Simulation summary

At the r2SCAN+rVV10 level, an F atom (bonded to Ir of the surface) of reacted hexafluorobutadiene (split into F (on Ir) and C4F5 (on Ir and O)) on Ir(111) surface with a 1/4 ML (2×2) oxygen overlayer in fcc hollow sites (coverage = 0.98/nm2) (remark: other products may be lower) shows a d(F–Ir_surf) of 1.96 Å and a z coordinate relative to the highest non-hydrogen atom of the slab without adsorbate of 0.7 Å.